formula, case, theory, remark, quadrupole coupling C_Q of ⁷¹Ga [MHz], field-gradient asymmetry η
reduced-density amorphous InGaZnO4 (ρ = 4.75 g cm⁻³), "Ga atom (bonded to 4 O at 1.84 to 1.86 Å), pristine, quenched model 1", DFT (r2SCAN), such values missed their lab check; a learned potential made the glass, 17.0, 0.23